Calculated properties

## reaction of the OH⁻ anion with Si(OH)F2–GeH3 (model compound for SiGe) that cleaves the Si–Ge linkage in water, 3 extra explicit H2O, [etchant] = 1 M, associative pathway
PBE0-D3(BJ)/SMD//B3LYP-D4 results
remark: this method missed its lab check; ωB97M-V's barriers for Ge and SiGe are far above those from measured etch rates
Gibbs energy barrier at 25 °C (largest rise from the reactants or any minimum reached first): 47.6 kJ/mol
log10 of the Eyring rate per bond in s⁻¹ (25 °C, 1 mol/L of etchant): 4.4

## H3O⁺-assisted cleavage of the Si–N bond of Si(NH2)2(OH)-NH2 (a Si3N4 model cluster) by HF in water, associative route in 1 M pre-associated etchant with 3 extra explicit solvent waters, an alternative to the lowest-lying route located
ωB97M-V/SMD//B3LYP-D4 results
remark: this method missed its lab check; ωB97M-V's Si-N barriers are far below those from measured etch rates
Gibbs energy barrier at 25 °C (largest rise from the reactants or any minimum reached first): 39.2 kJ/mol

## aqueous cleavage of the Si-Si bond of Si(OH)3-SiH2CH3 (a cluster model of carbon-doped silicon) by HF, 3 added explicit waters, c(etchant) = 1 mol/L, associative path instead of the lowest path located
PBE0-D3(BJ)/SMD//B3LYP-D4 results
remark: this method missed its lab check
Gibbs energy barrier at 25 °C (largest rise from the reactants or any minimum reached first): 117.5 kJ/mol

## aqueous oxidation of the Si-Si bond of SiF3-SiH2BH3⁻ (a cluster model of boron-doped silicon) by peracetic acid, microsolvated by 3 additional H2O, c(etchant) = 1 mol/L, oxidation in multiple steps
r2SCAN-D4/SMD//B3LYP-D4 results
remark: this method missed its lab check
Gibbs energy barrier at 25 °C (largest rise from the reactants or any minimum reached first): 35.2 kJ/mol
log10 of the Eyring rate per bond in s⁻¹ (25 °C, 1 mol/L of etchant): 6.6

## reaction of the HF2⁻ anion with Hf(OH)3–OHf(OH)3 (model compound for HfO2) that cleaves the Hf–O linkage in water, 1 M etchant, 6 more waters treated explicitly, bond from the metal to the incoming group forms first
PBE0-D3(BJ)/SMD//B3LYP-D4 results
remark: this method missed its lab check; the metal has fewer neighbors than in many solids, so may react far more easily than its film; the metal may hold too few waters; ωB97M-V's barriers on metals are below measured ones; forms with a further bridge, which can be much lower, were left out
Gibbs energy barrier at 25 °C (largest rise from the reactants or any minimum reached first): 58.6 kJ/mol
log10 of the Eyring rate per bond in s⁻¹ (25 °C, 1 mol/L of etchant): 2.5

## the aqueous cleavage of the Si-O bond of Si(OSi(OH)3)2(OH)-OSi(OH)3 (a cluster model of SiO2) by water (helped by H3PO4), 3 further explicit waters, etchant at 1 mol/L, an alternative to the lowest path found, associative path
ωB97M-V/C-PCM//B3LYP-D4 results
remark: this method missed its lab check
Gibbs energy barrier at 25 °C (largest rise from the reactants or any minimum reached first): 91.3 kJ/mol

## aqueous cleavage of the Si-O bond of Si(OH)3-OAs(OH)2 (a cluster model of arsenic-doped oxide) by two HF, 3 additional explicit water molecules, 1 M preassociated etchant, associative pathway
ωB97M-V/C-PCM//B3LYP-D4 results
remark: this method missed its lab check
Gibbs energy barrier at 25 °C (largest rise from the reactants or any minimum reached first): 53.5 kJ/mol
log10 of the Eyring rate per bond in s⁻¹ (25 °C, 1 mol/L of preassociated etchant): 3.4

## aqueous cleavage of the Si-O bond of Si(OH)F2-OH by two HF, associative route in 1 M pre-associated etchant with 3 extra explicit solvent waters, an alternative to the lowest-lying route located
DLPNO-CCSD(T)/CBS//B3LYP-D4 plus ωB97M-V/SMD solvation results
remark: this method missed its lab check
Gibbs energy barrier at 25 °C (largest rise from the reactants or any minimum reached first): 48.2 kJ/mol

## the aqueous cleavage of the Si-N bond of Si(NHSiH3)(NH2)2-NH2 (a cluster model of silicon nitride) by HO2⁻ (keeping its O-O bond), 3 further explicit waters, etchant at 1 mol/L, associative path
LC-ωPBE-D3(BJ)/SMD//B3LYP-D4 results
remark: this method missed its lab check; ωB97M-V's Si-N barriers are far below those from measured etch rates
Gibbs energy barrier at 25 °C (largest rise from the reactants or any minimum reached first): 41.3 kJ/mol
log10 of the Eyring rate per bond in s⁻¹ (25 °C, 1 mol/L of etchant): 5.6

## H3PO4-mediated hydrolytic cleavage of the Si–Si bond of the silicon model cluster SiH2F-SiH3 in water, 3 extra explicit H2O, [etchant] = 1 M, associative pathway
LC-ωPBE-D3(BJ)/SMD//B3LYP-D4 results
remark: this method missed its lab check; the vibrations don't confirm a saddle
Gibbs energy barrier at 25 °C (largest rise from the reactants or any minimum reached first): 115.8 kJ/mol
log10 of the Eyring rate per bond in s⁻¹ (25 °C, 1 mol/L of etchant): -7.5

## aqueous oxidation of the Ge-H bond of GeH(SiH3)2-H (a SiGe cluster model) by peracetic acid with HF, 1 mol dm⁻³ preassociated etchant, 3 further water molecules treated explicitly, oxidation in one elementary step
LC-ωPBE-D3(BJ)/SMD//B3LYP-D4 results
remark: this method missed its lab check; B3LYP-D4 and ωB97M-V disagree, so the saddle may be misplaced; ωB97M-V's barriers for Ge and SiGe are far above those from measured etch rates
Gibbs energy barrier at 25 °C (largest rise from the reactants or any minimum reached first): 144.2 kJ/mol
log10 of the Eyring rate per bond in s⁻¹ (25 °C, 1 mol/L of preassociated etchant): -12.5

## aqueous cleavage of the Si-O bond of Si(OH)3-OSO2OH (a cluster model of SiO2 in sulfuric acid) by HO2⁻ (keeping its O-O bond), 3 extra explicit H2O, [etchant] = 1 M, associative pathway
ωB97M-V/SMD//B3LYP-D4 results
remark: this method missed its lab check
Gibbs energy barrier at 25 °C (largest rise from the reactants or any minimum reached first): 46.9 kJ/mol
log10 of the Eyring rate per bond in s⁻¹ (25 °C, 1 mol/L of etchant): 4.6

## the aqueous cleavage of the Al-P bond of AlCl2(H2O)-PH2 (a cluster model of AlP) by H3PO4, 3 further explicit waters, etchant at 1 mol/L, a path on which the metal first binds the new group
PBE0-D3(BJ)/SMD//B3LYP-D4 results
remark: this method missed its lab check; the vibrations don't confirm a saddle; the metal has fewer neighbors than in many solids, so may react far more easily than its film; the metal may hold too few waters; ωB97M-V's barriers on metals are below measured ones
Gibbs energy barrier at 25 °C (largest rise from the reactants or any minimum reached first): 38.5 kJ/mol
log10 of the Eyring rate per bond in s⁻¹ (25 °C, 1 mol/L of etchant): 6.0

## the aqueous cleavage of the Si-O bond of Si(OH)2F-OSi(OH)3 (a cluster model of SiO2) by water (helped by HF), 3 further explicit waters, etchant at 1 mol/L, associative path
ωB97M-V/C-PCM//B3LYP-D4 results
remark: this method missed its lab check
Gibbs energy barrier at 25 °C (largest rise from the reactants or any minimum reached first): 73.3 kJ/mol
log10 of the Eyring rate per bond in s⁻¹ (25 °C, 1 mol/L of etchant): -0.1

## hydrolysis of the Si–N bond in the silicon nitride cluster model SiF3-NHSiH3 by water in aqueous solution, 1 additional explicit water molecule(s), neat water, associative pathway
PBE0-D3(BJ)/SMD//B3LYP-D4 results
remark: this method missed its lab check; ωB97M-V's Si-N barriers are far below those from measured etch rates
Gibbs energy barrier at 25 °C (largest rise from the reactants or any minimum reached first): 55.7 kJ/mol
log10 of the Eyring rate per bond in s⁻¹ (25 °C, in pure water): 3.0

## HF2⁻-mediated aqueous cleavage of the Ge-Ge bond of Ge(OH)-Ge at a cage corner, in a ten-atom germanium cluster model capped with H mimicking a (111) face, 3 extra explicit H2O, [etchant] = 1 M, associative pathway
LC-ωPBE-D3(BJ)/SMD//B3LYP-D4 results
remark: this method missed its lab check; ωB97M-V's barriers for Ge and SiGe are far above those from measured etch rates
Gibbs energy barrier at 25 °C (largest rise from the reactants or any minimum reached first): 158.2 kJ/mol
log10 of the Eyring rate per bond in s⁻¹ (25 °C, 1 mol/L of etchant): -14.9

## aqueous oxidation of the Si-Si bond of Si(BH3⁻)(SiH3)(OH)-SiH3 (a cluster model of silicon with boron) by H2O2, 3 extra explicit H2O, [etchant] = 1 M, multistep oxidation, not the lowest path found
r2SCAN-D4/SMD//B3LYP-D4 results
remark: this method missed its lab check
Gibbs energy barrier at 25 °C (largest rise from the reactants or any minimum reached first): 119.2 kJ/mol

## the aqueous cleavage of the B-N bond of B(NH2)2-NHB(NH2)2 (a cluster model of boron nitride) by F⁻, 3 further explicit waters, etchant at 1 mol/L, associative path
ωB97M-V/SMD//B3LYP-D4 results
remark: this method missed its lab check
Gibbs energy barrier at 25 °C (largest rise from the reactants or any minimum reached first): 120.1 kJ/mol
log10 of the Eyring rate per bond in s⁻¹ (25 °C, 1 mol/L of etchant): -8.2
log10 of the second-order Eyring rate constant per bond in L mol⁻¹ s⁻¹ (25 °C, dilute limit): -8.2

## aqueous-phase scission of the silicon–nitrogen bond in SiF3-N(CH3)2 (a molecular model for SiCN) by the F⁻ ion, 3 extra explicit H2O, [etchant] = 1 M, associative pathway
LC-ωPBE-D3(BJ)/SMD//B3LYP-D4 results
remark: this method missed its lab check; rough, as its top isn't a saddle; ωB97M-V's Si-N barriers are far below those from measured etch rates
Gibbs energy barrier at 25 °C (largest rise from the reactants or any minimum reached first): 42.6 kJ/mol
log10 of the Eyring rate per bond in s⁻¹ (25 °C, 1 mol/L of etchant): 5.3

## In–O bond cleavage in InF2(H2O)-OIn(OH)2(H2O) (a cluster model of In2O3) by HF together with H3O⁺ in aqueous solution, 3 extra explicit H2O, [etchant] = 1 M (pre-associated), not the lowest path found, metal first coordinates the incoming group
ωB97M-V/SMD//B3LYP-D4 results
remark: this method missed its lab check; the metal has fewer neighbors than in many solids, so may react far more easily than its film; the metal may hold too few waters; ωB97M-V's barriers on metals are below measured ones; forms with a further bridge, which can be much lower, were left out
Gibbs energy barrier at 25 °C (largest rise from the reactants or any minimum reached first): 54.8 kJ/mol

## cleavage of the Ge-H bond of Ge(SiH3)3-H (a cluster model of SiGe) by F⁻ with NH4⁺ in aqueous solution, microsolvated by 3 additional H2O, c(preassociated etchant) = 1 mol/L, direct path without an adduct
PBE0-D3(BJ)/SMD//B3LYP-D4 results
remark: this method missed its lab check; ωB97M-V's barriers for Ge and SiGe are far above those from measured etch rates
Gibbs energy barrier at 25 °C (largest rise from the reactants or any minimum reached first): 148.7 kJ/mol
log10 of the Eyring rate per bond in s⁻¹ (25 °C, 1 mol/L of preassociated etchant): -13.3

## oxidation of the Si-Si bond of SiH(OH)-Si by peracetic acid with HF in water, on an edge of a ten-atom silicon cage capped with H as on a (100) face (cluster model), extra explicit H2O: 3, etchant: 1 M and preassociated, oxidation: multistep
ωB97M-V/SMD//B3LYP-D4 results
remark: this method missed its lab check
Gibbs energy barrier at 25 °C (largest rise from the reactants or any minimum reached first): 72.4 kJ/mol
log10 of the Eyring rate per bond in s⁻¹ (25 °C, 1 mol/L of preassociated etchant): 0.1

## aqueous-phase scission of the gallium–nitrogen bond in GaCl2(H2O)-NHGa(OH)2(H2O) (a molecular model for GaN) by the F⁻ ion, 1 M etchant, 3 more waters treated explicitly, bond from the metal to the incoming group forms first
LC-ωPBE-D3(BJ)/SMD//B3LYP-D4 results
remark: this method missed its lab check; the metal has fewer neighbors than in many solids, so may react far more easily than its film; the metal may hold too few waters; ωB97M-V's barriers on metals are below measured ones; forms with a further bridge, which can be much lower, were left out
Gibbs energy barrier at 25 °C (largest rise from the reactants or any minimum reached first): 60.9 kJ/mol
log10 of the Eyring rate per bond in s⁻¹ (25 °C, 1 mol/L of etchant): 2.1

## hydrolysis of the Si–N bond in the silicon nitride cluster model Si(OH)3-NHSi(NH2)3 by water in aqueous solution, microsolvated by 3 additional waters, in pure water, associative channel, not the lowest located
ωB97M-V/C-PCM//B3LYP-D4 results
remark: this method missed its lab check; ωB97M-V's Si-N barriers are far below those from measured etch rates
Gibbs energy barrier at 25 °C (largest rise from the reactants or any minimum reached first): 88.6 kJ/mol

## aqueous oxidation of the Ge-H bond of GeH2(GeH3)-H (a cluster model of germanium) by peracetic acid with HF, 1 mol dm⁻³ preassociated etchant, 3 further water molecules treated explicitly, oxidation in one elementary step
ωB97M-V/SMD//B3LYP-D4 results
remark: this method missed its lab check; B3LYP-D4 and ωB97M-V disagree, so the saddle may be misplaced; probably too high, as this functional overestimates saddles with a long O-O bond; ωB97M-V's barriers for Ge and SiGe are far above those from measured etch rates
Gibbs energy barrier at 25 °C (largest rise from the reactants or any minimum reached first): 131.2 kJ/mol
log10 of the Eyring rate per bond in s⁻¹ (25 °C, 1 mol/L of preassociated etchant): -10.2

## oxidative attack of H2O2 on the Si–Si bond of SiF3–SiH2F (a cluster representing silicon) in water, microsolvated by 3 additional H2O, c(etchant) = 1 mol/L, oxidation in multiple steps
r2SCAN-D4/SMD//B3LYP-D4 results
remark: this method missed its lab check
Gibbs energy barrier at 25 °C (largest rise from the reactants or any minimum reached first): 16.7 kJ/mol
log10 of the Eyring rate per bond in s⁻¹ (25 °C, 1 mol/L of etchant): 9.9

## aqueous H3PO4–H3O⁺ etching of the Si-O bond of Si(OH)2-O in the ring cluster Si(OH)2O(SiH2O)2 (model of strained SiO2), associative route in 1 M pre-associated etchant with 3 extra explicit solvent waters, an alternative to the lowest-lying route located
PBE0-D3(BJ)/SMD//B3LYP-D4 results
remark: this method missed its lab check
Gibbs energy barrier at 25 °C (largest rise from the reactants or any minimum reached first): 75.1 kJ/mol

## aqueous oxidation of the Ge-Ge bond of GeH-Ge at a corner of a ten-atom cage cut from germanium and capped with H, as on a (111) face (a cluster model of germanium) by H2O2, 3 additional explicit water molecules, 1 M etchant, single-step oxidation
LC-ωPBE-D3(BJ)/SMD//B3LYP-D4 results
remark: this method missed its lab check; B3LYP-D4 and ωB97M-V disagree, so the saddle may be misplaced; ωB97M-V's barriers for Ge and SiGe are far above those from measured etch rates
Gibbs energy barrier at 25 °C (largest rise from the reactants or any minimum reached first): 207.0 kJ/mol
log10 of the Eyring rate per bond in s⁻¹ (25 °C, 1 mol/L of etchant): -23.5

## hydrolysis of the Si–O bond in the SiO2 cluster model Si(OSiH3)2(OH)-OH by H2O in aqueous solution, microsolvated by 3 additional waters, in pure water, associative channel, not the lowest located
r2SCAN-D4/SMD//B3LYP-D4 results
remark: this method missed its lab check
Gibbs energy barrier at 25 °C (largest rise from the reactants or any minimum reached first): 77.5 kJ/mol

## the aqueous cleavage of the Si-O bond of SiF3-OSi(OH)3 (a cluster model of SiO2) by acetic acid, 3 further explicit waters, etchant at 1 mol/L, associative path
r2SCAN-D4/SMD//B3LYP-D4 results
remark: this method missed its lab check
Gibbs energy barrier at 25 °C (largest rise from the reactants or any minimum reached first): 41.7 kJ/mol
log10 of the Eyring rate per bond in s⁻¹ (25 °C, 1 mol/L of etchant): 5.5

## H3PO4-mediated scission of the Si–O bond of Si(C6H5)(OH)2-OSiH3, a cluster model of a low-κ film or a silane monolayer, in water, 3 extra explicit H2O, [etchant] = 1 M, associative pathway
PBE0-D3(BJ)/SMD//B3LYP-D4 results
remark: this method missed its lab check
Gibbs energy barrier at 25 °C (largest rise from the reactants or any minimum reached first): 67.0 kJ/mol
log10 of the Eyring rate per bond in s⁻¹ (25 °C, 1 mol/L of etchant): 1.1

## acid hydrolysis of the Si–O bond in the SiO2 cluster model SiF3-OSi(OH)3 by aqueous H3O⁺, no extra explicit H2O, [etchant] = 1 M, associative mechanism
r2SCAN-D4/SMD//B3LYP-D4 results
remark: this method missed its lab check; with so few waters the barrier may be far off
Gibbs energy barrier at 25 °C (largest rise from the reactants or any minimum reached first): 108.7 kJ/mol
log10 of the Eyring rate per bond in s⁻¹ (25 °C, 1 mol/L of etchant): -6.2